DFT results

Calculations on Ru₄Fe₂ZrSc₂Sb₃ (I4/mmm) with DFT-PBEsol (remark: the magnetic order is undecided) yield a largest atomic moment of 0.78 μB, a magnetisation of 0.00 T, a size of the spin polarisation at Fermi level of 0.00 % and a lead of parallel spins over the best other order of -1 meV per magnetic atom.

Calculations on Ti4Cr2InSn (P-4m2) with DFT-r2SCAN yield a density of 6.30 g/cm³, an energy above competing phases of 14 meV/atom, a cohesive energy of 4.14 eV/atom and a states at Fermi level of 0.47 per eV per atom.

With r2SCAN+U, we obtain for TiMg₂O₃ (P3̄m1) a formation energy of -2.85 eV per atom.

With DFT-HSE06, we obtain for InRb₇Ge₈Te₁₂ (R3) a calculated band gap of 1.94 eV.